DFT results

## NaLi3B2F10 (#12)
PBEsol results
θ_D from elastic constants: 407.1 K

## ScAgS2 (#113)
LDA results
θ_D from elastic constants: 362.0 K

## ZnInAl3 (#8)
HSE06 results
θ_D from elastic constants: 213.6 K

## NaMgTeI (#156)
PBEsol results
θ_D from elastic constants: 160.9 K

## MgRuAgSi (#216)
PBEsol results
θ_D from elastic constants: 264.4 K

## Ti2Zr2N3 (#12)
PBEsol results
θ_D from elastic constants: 625.7 K

## TiIn3 (#139)
HSE06 results
θ_D from elastic constants: 292.7 K

## InAl2GaN2Sb2 (Pm)
HSE06 results
θ_D from elastic constants: 326.6 K

## Ta3NbW4 (#65)
PBEsol results
θ_D from elastic constants: 272.6 K

## NbCr3C4 (#221)
SevenNet-0 (machine-learned potential) results
θ_D from elastic constants: 395.4 K

## ZrMoSi2 (#11)
PBEsol results
θ_D from elastic constants: 511.4 K

## Ba4Ga4Al3Si (#121)
PBEsol results
θ_D from elastic constants: 223.1 K